Crystal & System & Method & Minimum Ni-Rh distance [Å] & Nickel solute charge by Bader partitioning [e] & GB expansion along the plane normal, referenced to the clean GB [Å] \\
\hline
fcc Rh Σ3(111)[1-10] symmetric tilt GB (coherent twin) with Ni solute & substituting for Rh, 3.2 solute atoms per nm² & r²SCAN & 2.65 & 0.28 & -0.04 \\